ωB97X-D3(BJ) run on gaseous Ge(NMe2)2⁺, doublet, cation of: bis(dimethylamido)germanium finished: shortest Ge-N distance (center to ligand) = 1.785 Å, longest Ge-N distance (center to ligand) = 2.035 Å, N-Ge-N angle = 96 degrees